Computed values

At the rev-vdW-DF2 level, the band of the Mo-N stretch of NH bonded to Mo and Si (mixed with the Si-N stretch of NH bonded to Mo and Si; one mode per cell) at the reacting site after the step N-H* + MoO2Cl2 → N-MoO2Cl* + HCl on (2×1)-reconstructed Si(100) surface with each dimer capped by one NH2 and one H and all NH2 on the same side of the row (in-plane cell area of 1.2 nm²) (remark: the product may have lower forms) shows an average bond length for the stretching mode of 1.912 Å.
According to r²SCAN+rVV10, the band of the antisymmetric C-H stretch of CH3 bonded to Si (16 modes per cell) on α-cristobalite SiO2(101) with 4.9 Si-CH3 per nm² (1.6 nm² cell) has an average bond length for the stretching mode of 1.093 Å and a Cartesian IFC between the bonded atoms in the bond direction of 30.4 eV/Å².